First-principles data

Crystal & Method & Remark & Log10 of the desorption rate constant in s⁻¹ (200 °C) & Log10 of the desorption rate constant in s⁻¹ (300 °C) & Log10 of the desorption rate constant in s⁻¹ (400 °C) \\
\hline
MoCl5 adsorbed on Mo(111) & detailed balance with unit sticking on RPBE//rev-vdW-DF2 & the same calculation in rev-vdW-DF2 missed its lab check on binding energies; some starts fell apart, so it may be short-lived & -33.8 & -24.8 & -18.4 \\